Computed values

Formula & Symmetry & System & Method & Remark & Result \\
\hline
tetragonal CoTaGe & No. 129 & on the lattice of ZrCoGe & PBEsol & without LO-TO splitting & highest zone-center phonon frequency 262 cm-1 \\
orthorhombic ZnPdLa$_{2}$ & No. 38 & - & PET-OMAD-S (machine-learned potential) & doubtful: it relaxed to a cell whose proportions differ from the given one's by over 8% & shear modulus (Hill average) 19.94 GPa; Young's modulus (Hill average) 53.91 GPa; Poisson's ratio (Hill average) 0.352; longitudinal speed of sound in a polycrystal 3.423 km/s; transverse speed of sound in a polycrystal 1.637 km/s; elastic Debye temperature 187.2 K \\